Simulation summary

At the DFT (r2SCAN) level, CsRb2TcO4 (I-42m) (remark: doubtful: the cell and its end members may not have kept one structure) shows a formation energy referenced to the I-42m phases of Cs3TcO4 and Rb3TcO4 of -10.20 meV/atom.
At the hybrid DFT (HSE06) level, Cs2RbTcO4 (I-42m) (remark: doubtful: the cell and its end members may not have kept one structure) shows a formation energy referenced to the I-42m phases of Cs3TcO4 and Rb3TcO4 of 13.01 meV/atom.